First-principles data

Bi2O2(SO3) in P1 by r2SCAN → elastic constant (C44) 35.3 GPa, elastic constant (C55) 38.8 GPa, elastic constant (C66) 34.6 GPa, elastic constant (C14) -9.5 GPa, elastic constant (C15) -13.1 GPa, elastic constant (C16) 8.9 GPa
V(SO4)F in P-1 by r²SCAN+U → elastic constant (C45) 16.1 GPa, elastic constant (C46) 9.8 GPa, elastic constant (C56) 5.8 GPa